Calculated properties

| compound | space group | system | method | result |
|---|---|---|---|---|
| TaVN2 | P-6, No. 174 | - | LDA | enthalpy of formation -1.5 eV/atom |
| BeCd3STe3 | P3m1 | - | GGA-PBEsol | harmonic mean of the directional hole effective masses 0.200 m_e |
| BaCa2Si6 | R-3, No. 148 | - | GGA-PBEsol | bulk elastic modulus 62 GPa |
| LiTlS | P3m1, No. 156 | sheared by +3.38% between the [0001] and [1-100] axes | r²SCAN | calculated band gap 1.6 eV |